Within r2SCAN, orthorhombic La4AsTe3 [No. 65] is found to have a shear modulus μ of 31 GPa and an E of 79 GPa. tetragonal GaZn3La [No. 107] was studied in r2SCAN, where its shear modulus μ equals 49 GPa and its E equals 122 GPa.